When Cs2HgB9Se9 (space group P-1, triclinic) is calculated with DFT (r2SCAN), the electron effective mass is 0.78 m_e.
We ran DFT (r2SCAN) on Ca2MnP2 (space group Ibam, orthorhombic) and found that its electron effective mass is 0.67 m_e.